Simulation summary

Within HSE06 + transition-state theory with a kT/h prefactor, a regular Si-O bond adjacent to the SiO2/Si(001) interface (0.5 Å into the Si from interface 1, total charge 0, reaction: Si-O + H2O → Si-OH + H-O) (remark: one path at one site in one model; not checked against measurements) is found to have a log10 of the forward rate constant (s⁻¹) from the ZPE-corrected barrier at 125 °C of -5.3, a log10 of the forward rate constant (s⁻¹) from the ZPE-corrected barrier at 400 °C of 2.4, a base-10 logarithm of the reverse rate constant (s⁻¹) including zero-point energy at 125 °C of 4.8 and a base-10 logarithm of the reverse rate constant (s⁻¹) including zero-point energy at 400 °C of 8.3.

Within DD-PBE0, an O vacancy in amorphous In-Hf oxide (In:Hf = 5:1) (remark: a learned potential made the glass; leaves out levels buried in the valence band; some of its traps are shallow in r2SCAN, and may ionise in a larger cell) is found to have a std. dev. over sites of the occupied defect KS level, charge 0 of 0.46 eV.